Computed values

Formula, Symmetry, Case, Functional, Result
AlN, -, "boron-on-aluminum substitution adjacent to a scandium-on-aluminum substitution, charge state -1, total spin 1/2, approximate point group C1", DD-PBE0 on HSE06 geometries, total spin population on the Al atoms 0.35 electrons; total spin population on the B atoms 0.03 electrons; total spin population on the N atoms 0.28 electrons; total spin population on the Sc atoms 0.34 electrons
α-Al2O3, R-3c, "vanadium (V, which isn't a vacancy) on Al's site, charge 0, spin 1, about C3 symmetry", r²SCAN on HSE06 geometries, total spin population on the Al atoms 0.03 electrons; total spin population on the O atoms 0.16 electrons; total spin population on the V atoms 1.82 electrons